Simulation summary

Calculations on hexagonal HgTi2N (P63/mmc) with r²SCAN yield a plasma energy in r2SCAN of 4.12 eV, a resistivity at 300 K of a square wire 8 nm wide in r2SCAN of 29.5 μΩ cm, a phonon-limited resistivity at 77 K by Ziman's formula in r2SCAN of 2.00 μΩ cm, a Drude lifetime of the electrons at 300 K in r2SCAN of 15.3 fs, a rise of the phonon-limited resistivity with temperature at 300 K in r2SCAN of 0.414 % per K and a ratio of the highest to the lowest resistivity by direction in r2SCAN of 1.59. With r²SCAN, we obtain for monoclinic PdNi3Si4 (P21/m) a plasma energy in r2SCAN of 5.05 eV, a resistivity at 300 K of a square wire 8 nm wide in r2SCAN of 19.3 μΩ cm, a phonon-limited resistivity at 77 K by Ziman's formula in r2SCAN of 1.86 μΩ cm, a Drude lifetime of the electrons at 300 K in r2SCAN of 13.6 fs, a rise of the phonon-limited resistivity with temperature at 300 K of 0.380 % per K and a ratio of the highest to the lowest resistivity by direction in r2SCAN of 1.33. With r²SCAN, we obtain for C15 Ni2Sc a plasma energy in r2SCAN of 3.44 eV, a resistivity at 300 K of a square wire 8 nm wide in r2SCAN of 41.1 μΩ cm, a phonon-limited resistivity at 77 K by Ziman's formula in r2SCAN of 3.95 μΩ cm, a Drude lifetime of the electrons at 300 K in r2SCAN of 15.5 fs, a rise of the phonon-limited resistivity with temperature at 300 K of 0.367 % per K and a ratio of the highest to the lowest resistivity by direction in r2SCAN of 1.00. With r²SCAN, we obtain for orthorhombic Sc3BiTe2 (Immm) a plasma energy in r2SCAN of 4.15 eV, a resistivity at 300 K of a square wire 8 nm wide in r2SCAN of 49.6 μΩ cm, a phonon-limited resistivity at 77 K by Ziman's formula in r2SCAN of 7.44 μΩ cm, a Drude lifetime of the electrons at 300 K in r2SCAN of 6.9 fs, a rise of the phonon-limited resistivity with temperature at 300 K in r2SCAN of 0.352 % per K and a ratio of the highest to the lowest resistivity by direction in r2SCAN of 1.13. Calculations on orthorhombic RuW5Ta6 (Immm) with the bands' velocities (r2SCAN, with PBEsol's spin-orbit correction) yield a plasma energy in r2SCAN of 6.05 eV. Calculations on CoPd3Bi8 (P2/m) with r²SCAN yield a plasma energy in r2SCAN of 4.21 eV, a resistivity at 300 K of a square wire 8 nm wide in r2SCAN of 35.1 μΩ cm, a phonon-limited resistivity at 77 K by Ziman's formula in r2SCAN of 5.64 μΩ cm, a Drude lifetime of the electrons at 300 K in r2SCAN of 10.4 fs, a rise of the phonon-limited resistivity with temperature at 300 K in r2SCAN of 0.344 % per K and a ratio of the highest to the lowest resistivity by direction in r2SCAN of 2.03. With r²SCAN, we obtain for monoclinic Bi8Pt3Co (P2/m) a plasma energy in r2SCAN of 3.84 eV, a resistivity at 300 K of a square wire 8 nm wide in r2SCAN of 37.1 μΩ cm, a phonon-limited resistivity at 77 K by Ziman's formula in r2SCAN of 4.05 μΩ cm, a Drude lifetime of the electrons at 300 K in r2SCAN of 16.8 fs, a rise of the phonon-limited resistivity with temperature at 300 K in r2SCAN of 0.346 % per K and a ratio of the highest to the lowest resistivity by direction in r2SCAN of 1.51. Calculations on cubic InAgZr6 (Pm-3) with r²SCAN yield a plasma energy in r2SCAN of 3.30 eV, a resistivity at 300 K of a square wire 8 nm wide in r2SCAN of 68.8 μΩ cm, a phonon-limited resistivity at 77 K by Ziman's formula of 8.58 μΩ cm, a Drude lifetime of the electrons at 300 K in r2SCAN of 9.0 fs, a rise of the phonon-limited resistivity with temperature at 300 K in r2SCAN of 0.355 % per K and a ratio of the highest to the lowest resistivity by direction in r2SCAN of 1.00. Calculations on monoclinic CuPdDy2 (P21/m) with r²SCAN yield a plasma energy in r2SCAN of 3.89 eV, a resistivity at 300 K of a square wire 8 nm wide in r2SCAN of 31.9 μΩ cm, a phonon-limited resistivity at 77 K by Ziman's formula of 4.66 μΩ cm, a Drude lifetime of the electrons at 300 K in r2SCAN of 14.2 fs, a rise of the phonon-limited resistivity with temperature at 300 K in r2SCAN of 0.345 % per K and a ratio of the highest to the lowest resistivity by direction in r2SCAN of 1.91. Calculations on orthorhombic GaHf4C2 (Cmcm) with r²SCAN yield a plasma energy in r2SCAN of 3.70 eV, a resistivity at 300 K of a square wire 8 nm wide in r2SCAN of 29.1 μΩ cm, a phonon-limited resistivity at 77 K by Ziman's formula in r2SCAN of 4.67 μΩ cm, a Drude lifetime of the electrons at 300 K in r2SCAN of 10.7 fs, a rise of the phonon-limited resistivity with temperature at 300 K in r2SCAN of 0.404 % per K and a ratio of the highest to the lowest resistivity by direction in r2SCAN of 2.83. Calculations on orthorhombic Sn2Mg5Sr (Immm) with r²SCAN yield a plasma energy in r2SCAN of 2.58 eV, a resistivity at 300 K of a square wire 8 nm wide in r2SCAN of 75.7 μΩ cm, a phonon-limited resistivity at 77 K by Ziman's formula in r2SCAN of 8.91 μΩ cm, a Drude lifetime of the electrons at 300 K in r2SCAN of 13.6 fs, a rise of the phonon-limited resistivity with temperature at 300 K of 0.360 % per K and a ratio of the highest to the lowest resistivity by direction in r2SCAN of 1.58. With r²SCAN, we obtain for orthorhombic NdGeSi (Imma) a plasma energy in r2SCAN of 5.14 eV, a resistivity at 300 K of a square wire 8 nm wide in r2SCAN of 26.2 μΩ cm, a phonon-limited resistivity at 77 K by Ziman's formula in r2SCAN of 4.58 μΩ cm, a Drude lifetime of the electrons at 300 K in r2SCAN of 7.0 fs, a rise of the phonon-limited resistivity with temperature at 300 K in r2SCAN of 0.362 % per K and a ratio of the highest to the lowest resistivity by direction of 2.49. With r²SCAN, we obtain for trigonal Ni2CaLiGe2 (P-3m1) a plasma energy in r2SCAN of 4.63 eV, a resistivity at 300 K of a square wire 8 nm wide in r2SCAN of 20.0 μΩ cm, a phonon-limited resistivity at 77 K by Ziman's formula in r2SCAN of 2.48 μΩ cm, a Drude lifetime of the electrons at 300 K in r2SCAN of 14.6 fs, a rise of the phonon-limited resistivity with temperature at 300 K in r2SCAN of 0.365 % per K and a ratio of the highest to the lowest resistivity by direction of 9.67. With r²SCAN, we obtain for orthorhombic NbZr2C3 (Pnma) a plasma energy in r2SCAN of 4.56 eV, a resistivity at 300 K of a square wire 8 nm wide in r2SCAN of 42.4 μΩ cm, a phonon-limited resistivity at 77 K by Ziman's formula in r2SCAN of 3.19 μΩ cm, a Drude lifetime of the electrons at 300 K in r2SCAN of 7.2 fs, a rise of the phonon-limited resistivity with temperature at 300 K in r2SCAN of 0.442 % per K and a ratio of the highest to the lowest resistivity by direction in r2SCAN of 1.14. Calculations on tetragonal TlAg5Mg6 (P4/mmm) (spin-orbit: if heavy) with the bands' velocities (r2SCAN, with PBEsol's spin-orbit correction) yield a plasma energy in r2SCAN of 7.00 eV. Calculations on orthorhombic Au3NiY4 (Pmm2) with the bands' velocities (r2SCAN, with PBEsol's spin-orbit correction) yield a plasma energy in r2SCAN of 3.59 eV.